First-principles data

formula; space group; method; average nearest-neighbor distance around Ag (CN = 6) [Å]; average nearest-neighbor distance around Li (CN = 6) [Å]
LiAg2Cu2Cl5; Cm; PBEsol; 2.700; 2.674